1. TiNb3C4 (Cmmm, No. 65): DFT (PBEsol) formation energy -0.7 eV per atom
2. BiGaS3 (P21/m, No. 11): r²SCAN's bands fitted to HSE06's (with spin-orbit coupling) band gap of the bands used, in HSE06 with spin-orbit coupling 1.82 eV